HSE12s predicts that ZrTi2Se6 (P-3m1, no. 164) (-1.2% uniaxial strain along [1-100]) (remark: doubtful) has a calculated smallest direct gap of 0.742 eV.
r2SCAN+D3(BJ)-ATM predicts that ZnHfO3 (R3c, no. 161) has a hole mass (harmonic mean over directions) of 2.782 m_e.
DFT (r2SCAN) predicts that BaSiCl6 (Fm-3m, no. 225) (remark: doubtful) has a hole mass (harmonic mean over directions) of 3.027 m_e.
hybrid DFT (HSE06) predicts that Au3AsSe4 (I-42m, no. 121) has a calculated band gap of 0.00 eV.
hybrid DFT (HSE06) predicts that In2B3As2Sb3 (R3m) has a volume of 21.7 Å³/atom.
SCAN+rVV10 gives ordered Ba0.5Ca0.5N6 (Pm, no. 6) (remark: doubtful: the cell and its end members may not have kept one structure) an energy of mixing from BaN6 and CaN6 in the P21/m structure of 20.97 meV/atom.
hybrid DFT (HSE06) gives Nb2W2CN3 (P3m1, no. 156) (remark: doubtful: it includes the strain energy of another functional's geometry) a formation energy of -0.64 eV/atom.
DFT-PBEsol gives PbCd4Te2Se3 (Cm, no. 8) a mean electronic relative permittivity of 8.540 and a long-wavelength refractive index (mean over directions) of 2.922.
DFT-PBEsol gives Cd4SSeTe2 (R3m) (+1% biaxial strain in the (0001) plane) (remark: without LO-TO splitting) a highest zone-center phonon frequency of 263 cm-1.
vdW-DF-cx predicts that SrZn2F6 (C2/m, no. 12) (+2.4% biaxial strain in the (001) plane) has an energy relative to the unstrained cell of 4.501 meV/atom and a mean in-plane stress, positive in tension of 2.043 GPa.
DFT-PBEsol predicts that MgZn5CdO7 (Cm, no. 8) has a volume of 12.3 Å³/atom.
rVV10 gives PbHgSe2 (R3m) a mean electron effective mass of 0.98 m_e.